Computed values

| Crystal | Space group | Functional | Result |
|---|---|---|---|
| UNpBr6 | C2/m | r2SCAN+rVV10 | abs(m_spin) on U (SOC) 2.64 μB; abs(m_spin) on Np (SOC) 3.62 μB |
| Pu3O8 | Cmcm | r2SCAN | abs(m_spin) on O (SOC) 0.13 μB; spin contribution to the total magnetic moment with SOC 7.62 μB per formula unit |
| CdPu4O12 | C2/m | r2SCAN+U | abs(m_spin) on O (SOC) 0.10 μB; spin contribution to the total magnetic moment with SOC 9.49 μB per formula unit |
| Zr2Co2Sn | Cmmm | r2SCAN | abs(m_spin) on Co (SOC) 1.22 μB |
| NaTlNbCl6 | P-31c | r2SCAN+rVV10 | abs(m_spin) on Nb (SOC) 0.63 μB; spin contribution to the total magnetic moment with SOC 1.00 μB per formula unit |
| NpIr3B2 | P6/mmm | r2SCAN | abs(m_spin) on Np (SOC) 3.45 μB; spin contribution to the total magnetic moment with SOC 3.56 μB per formula unit |
| CmHTe | P-6m2 | r2SCAN | absolute local spin moment on curium including SOC 6.23 μB |
| TlCu2ZrF8 | C2/m | r2SCAN | abs(m_spin) on Cu (SOC) 0.42 μB; spin contribution to the total magnetic moment with SOC 0.99 μB per formula unit |